Calculations on the gas-phase oxidative addition of GeH₄ to PtCl₂(CO)₂ to form PtH(GeH₃)Cl₂(CO)₂ with ωB97X-D3(BJ) yield a Hirshfeld partial charge on the Pt atom of the first reactant of 0.33 e, a length of the reacting Ge–H bond in the second reactant of 1.53 Å, a Ge–H Mayer bond order in the second reactant (reacting bond) of 0.96 and a Hirshfeld charge on Ge in the second reactant of 0.24 e.